First-principles data

PBE0-D3(BJ)/SMD//B3LYP-D4 predicts that the aqueous cleavage of the Ge-F bond of Ge(OH)3-F by H2O2 (keeping its O-O bond) (extra explicit waters: 3, etchant: 1 M, mechanism: associative) (remark: this method missed its lab check) has an effective activation Gibbs energy at 25 °C (maximum rise above the lowest preceding minimum, reactants included) of 50.3 kJ mol⁻¹ and a log10 of the reaction rate per bond in 1/s from the Eyring equation at 25 °C with 1 M etchant of 4.0.
PBE0-D3(BJ)/SMD//B3LYP-D4 gives Y-O bond breaking by aqueous HF/H3O⁺ etchant in the Y(OH)2(H2O)-OSi(OH)3 cluster model of Y silicate (alternative to the lowest reaction path found, bond from metal to entering group formed first, 3 extra explicit waters, c(etchant) = 1 mol/L, etchant fragments already together) (remark: this method missed its lab check; the metal has fewer neighbors than in many solids, so may react far more easily than its film; the metal may hold too few waters; ωB97M-V's barriers on metals are below measured ones; forms with a further bridge, which can be much lower, were left out) an effective activation Gibbs energy at 25 °C (maximum rise above the lowest preceding minimum, reactants included) of 42.8 kJ mol⁻¹.